According to r2SCAN, interstitial oxygen in amorphous InGaZnO$_4$ quenched at 3 K/ps (at a site where it rests at charge 0 as a peroxide ion, with O bonded to Ga at 1.89 Å, In at 2.19 Å, and O bonded to Zn at 1.96 Å, In at 2.25 Å, Ga at 2.33 Å, Fermi level at the conduction band minimum, against ½O2) (remark: a learned potential made the glass; not checked against measurements, and a related check on crystals missed; a single hole may be bound too weakly; one site in one model) has an E$_f$ (q = -1) of 0.04 eV.

At the r²SCAN on r²SCAN+rVV10 geometries level, a C atom (bonded to H and C, and to 2 Rh of the surface; one of 2 alike) of intact adsorbed C2H2 on bare Rh(111) slab (surface coverage 1.01 nm⁻²) shows a ground-state QTAIM charge of C of -0.25 e, a net Bader charge of the core-ionized carbon atom, core-hole charge included of -1.14 e and a gain in QTAIM electron population of the adsorbate due to the core hole (exaggerates the charge transfer) of 1.02.

According to r²SCAN+rVV10, the reaction OH* + BuSH → SBu* + H2O (BuSH = butanethiol) on amorphous TiO2 with 4.1 OH per nm² (1.46 nm² cell) (remark: one patch of a glass that a learned potential made) has a Bader atomic charge of the O atom taking part in the reaction, at the transition state of -1.19 e, a Bader atomic charge of the S atom taking part in the reaction, at the transition state of -0.46 e and a Bader atomic charge of the H atom taking part in the reaction, at the transition state of 0.50 e.

At the ωB97M-V//PBE0-D3(BJ) level, the gas-phase reaction IrH(PF3)4 + NH3 → Ir(NH2)(PF3)4 + H2 (remark: not checked against measurements; a species has a lower, rearranged form) shows a heat of reaction at 298 K (ΔH, negative if exothermic) of 130.3 kJ/mol, a Δ$_r$G (298 K, 1 bar) of 138 kJ/mol, a Δ$_r$G (500 K, 1 bar) of 143 kJ/mol and a Δ$_r$G (700 K, 1 bar) of 146 kJ/mol.

At the HISS + one-dimensional multiphonon theory with HSE06 coupling level, Pd on the Zn site in wurtzite ZnO in P6$_3$mc, #186 (spin state with total moment 2 μB for defect charge 0 and 1 μB for defect charge -1) (remark: other routes probably dominate; such values missed their lab check badly, and real capture can be far faster) shows a direct non-radiative multiphonon capture cross-section for holes at 300 K, defect initially in charge state -1 of 1.2e-24 cm².

At the r2SCAN level, a hydroxyl's H at interstitial H (charge +1) in amorphous oxide of In and Ga in the atomic ratio 1:2 (remark: such values missed their lab check, which had only other elements; a learned potential made the glass; some sites include a lasting rearrangement of the glass) shows a ²H quadrupole coupling e²qQ/h (C_Q), average magnitude over 8 sites of 0.224 MHz, a ²H nuclear quadrupole coupling constant C_Q (absolute value, minimum over 8 sites) of 0.161 MHz, an upper end of the range of ²H C_Q magnitudes at 8 sites of 0.288 MHz and a standard deviation (1σ) of the magnitude of the ²H quadrupolar coupling constant C_Q over 8 sites of 0.042 MHz.

At the r2SCAN level, an interstitial Fe atom in diamond cubic Si (q = +1, spin state 2S = 3) (remark: rough, as its electronic state depends on the k-points) shows a distance between Fe and its 3 nearest Si neighbours of 2.41 Å, a radial force constant k$_r$ between Fe and each of its 3 nearest Si neighbours of 3.6 eV/Å², a Fe–Si distance (4th nearest Si atom) of 2.43 Å, a bond-stretching force constant k between Fe and its 4th closest Si atom of 4.0 eV/Å², a 5th to 7th shortest Fe–Si interatomic distance of 2.69 Å and a Fe–Si stretching force constant for the 5th to 7th nearest Si atoms of 0.9 eV/Å².

At the DD-PBE0 on HSE06 geometries level, Al on the Si site next to a N vacancy in β-Si$_3$N$_4$ (defect charge -1, S = 1/2, N position (3 × Si, d$_{avg}$ = 1.73 Å), ~Cs point symmetry) shows a sum of Al atomic spin populations of 0.09 electrons, a sum of N atomic spin populations of 0.29 electrons and a sum of Si atomic spin populations of 0.62 electrons.

At the PBE0-D3(BJ)//ωB97X-D3(BJ) level, the gas-phase dissociative electron attachment e⁻ + VO(OMe)3 → VO(OMe)2 + OCH3⁻ (remark: not checked against measurements) shows a reaction threshold energy from thermochemistry at 0 K of 2.07 eV.

At the rev-vdW-DF2 level, CH3CH2OH adsorbed on Ru(0001) precovered with 1.9 (EtCp) per nm² (1.59 nm² cell) shows a largest C-H bond length inside the adsorbate of 1.11 Å, a length of the C–C bond in the adsorbed state of 1.51 Å, a C–O bond distance in the adsorbate of 1.45 Å and an O–H bond distance in the adsorbate of 0.99 Å.

At the B2GP-PLYP-D3(BJ)//ωB97X-D3(BJ) level, the gas-phase dissociative electron attachment e⁻ + Ga(NH2)3 → Ga(NH2)2 + NH2⁻ (remark: not checked against measurements) shows a reaction threshold energy from thermochemistry at 0 K of 3.17 eV.

At the TASK on r²SCAN geometries level, the (111) ISF in ZnTe in F$\bar{4}$3m, #216 (periodic images 49 Å apart) (remark: not checked against measurements) shows a theoretical E$_g$ without the fault of 2.664 eV.

According to r2SCAN, O_C at the C core of the basal-plane 30° Shockley partial dislocation in SiC in P6$_3$mc, #186 (4H polytype, Burgers vector 1/3⟨1-100⟩, line along ⟨11-20⟩, glide plane (0001), core structure: glide set, with its core atoms paired along the line, one defect per 12.3 Å of line) has a shortest interatomic distance from O in the bulk crystal (charge state +2) of 2 Å and a Löwdin atomic charge on O in the bulk (q = +2) of -0.68 e.

At the binary-encounter-Bethe (BEB) theory on Hartree-Fock orbitals with an ωB97M-V threshold level, gaseous CrS (name: chromium monosulfide) (remark: not checked against measurements; its ionization threshold is unsure; Hartree-Fock's electronic state may differ from DFT's; spin-contaminated) shows an electron-impact total ionization cross section (TICS) at 50 eV of 7.64 Å², an electron-impact total ionization cross section (TICS) at 70 eV of 7.71 Å², an electron-impact total ionization cross section (TICS) at 100 eV of 7.32 Å², an electron-impact total ionization cross section (TICS) at 200 eV of 5.73 Å², an electron-impact total ionization cross section (TICS) at 500 eV of 3.40 Å² and an electron-impact total ionization cross section (TICS) at 1000 eV of 2.08 Å².

At the PBE0-D3(BJ) level, the gas-phase reaction VMe4 + H2O → VMe3(OH) + CH4 (remark: not checked against measurements) shows a heat of reaction at 298 K (ΔH, negative if exothermic) of -153.3 kJ/mol and a reaction entropy change at 298 K, 1 bar of 1 J/(mol K).

At the RPBE ΔSCF on r²SCAN+rVV10 geometries level, a surface Al atom (bonded to 6 Ni and 2 Al, and to Cl of the adsorbate; 0.2 Å above the adsorbate-free surface's top heavy atom; one of 4 alike) beside intact adsorbed MoCl5 on clean (110) surface of NiAl (surface coverage 1.08 nm⁻²) (remark: its lab check passed, but had no case like this; may be in another magnetic state) shows an Al 2p3/2 BE shift from the substrate signal of -0.14 eV.